First-principles data

HSE06 on r²SCAN geometries run on silicon (space group Fd3̄m, cubic), B on Si's site at the perfect 60° dislocation, Burgers vector 1/2⟨110⟩, line along ⟨110⟩, glide plane (111), core structure: glide set, with a 5/7 ring and its core atoms paired along the line, one defect per 15.4 Å of line (remark: the same calculation in r2SCAN missed its lab check) finished: segregation energy to the dislocation with EF at VBM + 0.23 eV, sign chosen so that positive means attraction = 0.56 eV, segregation energy to the dislocation with EF at VBM + 0.73 eV, sign chosen so that positive means attraction = 0.56 eV